crystal  symmetry  system  theory  result
Fe7Ir  P4/mmm  -  HSE  theoretical band gap 0.00 eV
KAlSiO4  I-4  -1% (001) biaxial strain  r2SCAN0  theoretical minimum direct band gap 7.505 eV; median of the optical transition energies 16.22 eV